La4Zr3O12 (space group R-3, No. 148), neutral Zr vacancy (site 1 of 2), relative to the pure elements, supercell of 38 atoms; r2SCAN+D3(BJ)-ATM; formation enthalpy 17.3 eV
Zn3S2Se (space group I-4m2, No. 119), neutral O interstitial defect, relative to the pure elements, supercell of 30 atoms; PBEsol; formation enthalpy 0.1 eV